DFT results

According to DD-PBE0 on HSE06 geometries, chromium incorporated on the aluminum sublattice (Cr_{Al}) in 2H-aluminium nitride (charge +1, spin 1, about C3v symmetry, nucleus: Al with 4 N at 1.88 to 1.93 Å, 3.13 Å from the atom with the most spin, mean of 6 alike) (remark: the isotropic part lacks core polarization) has an isotropic ²⁷Al HFCC of 7.40 MHz and an axial part b of the aluminum-27 hyperfine interaction (A∥ = A_iso + 2b) of 0.95 MHz.